First-principles data

DFT (r2SCAN) gives Ta_In in 2H-InAs (6.25% Ta-doped) a total spin moment ms of the cell of 1.926 μB and a highest spin magnetic moment among all atomic sites of 1.024 μB.
DFT (r2SCAN) gives Al2NiPtTi2(11-20) surface (P-6m2) (8.7 Å thick film) a theoretical band gap Eg of 0.00 eV.
HSE03+SOC gives GaInZn(001) surface (C2/m) (17.9 Å thick film) a density of states within about 0.2 eV of the Fermi energy of 0.353 states/eV per atom.
r2SCAN+rVV10 gives Zn_Sn× in Sn2Zn3CuPt (P6_3/mmc) (42-site supercell) a density of states within about 0.4 eV of the Fermi energy of 0.239 states/eV per atom.
hybrid DFT (HSE06) predicts that Co3WTi4(110) surface (P4/mmm) (10.7 Å thick film) (remark: doubtful: it includes the strain energy of another functional's geometry) has a specific surface energy of 2.18 J/m2.
optB86b-vdW predicts that Lu_Ba in ZrBaSiO5 (C2/c) (1 in every 4 substituted) has a total spin moment ms of the cell of 0.998 μB and a highest spin magnetic moment among all atomic sites of 0.296 μB.
DFT (r2SCAN) predicts that Ti5ZrHfSc (Amm2) has a V/N of 19.4 Å^3/atom.
DFT-PBEsol predicts that the (001) surface of CoCu3Sn6 (P21/c) (13.7 Å film) has a specific surface energy of 0.88 J/m2.
PBEsol+SOC gives VK2Cl3F (Immm) (remark: not the ground state) a magnetization M of 0.43 Bohr magnetons per atom.
Stillinger-Weber (force field) predicts that Cd2Zn2Hg2S5Te (P1) has a bulk elastic modulus of 67 GPa.
DFT (LDA) predicts that InBa2O3Br(100) surface (P4/nmm) (10.6 Å thick film) (remark: doubtful: it includes the strain energy of another functional's geometry) has a specific surface energy of 0.82 J/m2.
r2SCAN+D3(BJ)-ATM gives Pt substituting for Ag in Ag2Cu3Al8 (Cmmm) (1 in 4) a ΔE_sub of -3.07 eV.
vdW-DF3-opt1 predicts that Au11PtSr (P-1) has a density of states within about 0.4 eV of the Fermi energy of 0.292 states/eV per atom.
hybrid DFT (HSE06) gives Ti3SiO(110) surface (Cmcm) (6.0 Å thick film) (remark: doubtful: it includes the strain energy of another functional's geometry) a specific surface energy of 2.15 J/m2.
hybrid DFT (HSE06) gives Co3RhMn4(100) surface (I4/mmm) (4.0 Å thick film) (remark: doubtful: it includes the strain energy of another functional's geometry) a specific surface energy of 1.24 J/m2.
r2SCAN+D3(BJ)-ATM gives Cu2RhBa (R3m) a density of states within about 0.4 eV of the Fermi energy of 0.528 states/eV per atom.